* Ca1 O2 (C2/c), gap: G0W0: the Bethe-Salpeter equation (on r2SCAN's bands) Bethe-Salpeter binding energy E_b of the first singlet exciton 1.942 eV, energy of the first bright exciton relative to the lowest singlet exciton 1341 meV, splitting between the lowest singlet and the first non-dark singlet 0.000 meV, total oscillator strength f_tot of the first bright exciton 0.24 per nm³, f_osc (first bright exciton, optimal polarization) 0.7 per nm³, exciton singlet–triplet splitting 1100.9 meV